Task: estimate the RPBE ΔSCF on r2SCAN+rVV10 geometries result for a surface Ti atom (bonded to 3 O, and to 3 O of the adsorbate; 0.9 Å above the adsorbate-free surface's top heavy atom) beside intact adsorbed O3 on (111) surface of TiN with a full oxygen overlayer where the next nitrogen layer would lie and hydrogen on every third oxygen atom (adsorbed at an areal density of 1.08/nm²) (remark: its lab check passed, but had no case like this; an idealized termination; its calibration, in a metal, may not carry over; at best metastable, as a reacted form is lower; a bond of the surface opens).
Answer: Ti 2p3/2 binding energy (referenced to the Fermi level, calibrated to one measured line) 456.05 eV